DFT results

r²SCAN run on Ni3B (space group Pnma), interstitial C (C_i) finished: binding energy Eb of one inserted C atom = -1.13 eV, change in cell volume induced by one extra carbon atom = 7.2 Å3, change in total magnetic moment of the cell on adding one C atom = 0.00 μ_B